orthorhombic barium metagermanate by r²SCAN → depth of the self-trapped hole's level 2.20 eV, hole self-trapping energy 0.87 eV
wollastonite-type calcium metagermanate by r²SCAN → depth of the self-trapped hole's level 2.05 eV, hole self-trapping energy 0.74 eV
ferroelectric LiTaO3 in R3c by r²SCAN → depth of the self-trapped hole's level 2.21 eV, hole self-trapping energy 0.79 eV
CeHf3O8 in P1, no. 1 by r²SCAN → depth of the self-trapped hole's level 1.48 eV, hole self-trapping energy 0.57 eV, depth of the level of a hole self-trapped on O 1.48 eV